First-principles data

formula	symmetry	method	formation energy [eV per atom]
Ru₂PtGa₄ intermetallic	I4/mmm	AM05	-0.38